Simulation summary

Calculations on hexagonal Zr₉Mo₄B in P6₃/mmc with r2SCAN meta-GGA yield a states at the Fermi level per eV per atom of its element (Zr 4d) of 0.63, a states at the Fermi level per eV per atom of its element (Mo 4d) of 0.65 and a states at the Fermi level per eV per atom of its element (B 2p) of 0.35.